With RPBE//rev-vdW-DF2, we obtain for AlH3(a) → AlH2(a) + H(a) on the Mo(110) facet (remark: this method puts whole depositions too far uphill) a ΔE_rxn (species adsorbed separately) of -0.23 eV.
Calculations on NH3(a) → NH2(a) + H(a) on the Ru(10-11) facet with optB88-vdW//rev-vdW-DF2 (remark: not checked against measurements) yield a ΔE_rxn (species adsorbed separately) of -0.41 eV.
Calculations on the reaction Rh(cyclo[C(CHCH3)CHCHCHCH])* → Rh* + cyclo[C(CHCH3)CHCHCHCH]* on Rh(111) with r2SCAN+rVV10//rev-vdW-DF2 (remark: this method puts whole depositions too far uphill; the slab's lower magnetic state isn't used) yield a ΔE_rxn (species adsorbed separately) of 0.01 eV.
Calculations on the reaction SnCl4 → SnCl3* + Cl* (opening one of the surface's Si-O bonds) on a-SiO2 in the dried state (surface concentration of free OH: 1.4/nm²) with Si sites that are strained and exposed (1.45 nm² supercell) with optB88-vdW//r2SCAN+rVV10 (remark: not checked against measurements; one patch of a glass that a learned potential made; the slab has a lower form) yield a ΔEr for forming the adsorbed products from the non-interacting reactants of -2.41 eV.
With optB88-vdW//rev-vdW-DF2, we obtain for SiH2(a) → SiH(a) + H(a) on the Ir(111) facet (remark: not checked against measurements) a ΔE_rxn (species adsorbed separately) of -0.84 eV.
Calculations on the reaction SiMe3(NHSiMe3) → SiMe3* + NHSiMe3* (SiMe3(NHSiMe3) = hexamethyldisilazane) on TiN (100), bare (1.16 nm² supercell) with rev-vdW-DF2//r2SCAN+rVV10 (remark: not checked against measurements) yield a ΔEr for forming the adsorbed products from the non-interacting reactants of -0.45 eV.
Calculations on *SiH2F → *SiHF + *H on C54-TiSi2(111) (Si-terminated) with optB88-vdW//rev-vdW-DF2 (remark: not checked against measurements) yield a ΔE_rxn (species adsorbed separately) of -0.26 eV.
With RPBE//rev-vdW-DF2, we obtain for SiHCl2(a) → SiHCl(a) + Cl(a) on the W(110) facet (remark: not checked against measurements) a ΔE_rxn (species adsorbed separately) of -0.93 eV.
Calculations on the etch step CH2F2(g) → CH2F (on 1 Si) + F (on 1 Si) (CH2F2 breaking its C-F bond) on bare Si(100), with buckled dimers (p(2×2)) (1.18 nm² cell) with HSE06-D3(BJ)//r2SCAN+rVV10 (remark: not checked against measurements; its electronic state is in doubt) yield an energy of the product state with respect to the non-interacting reactants of -2.90 eV.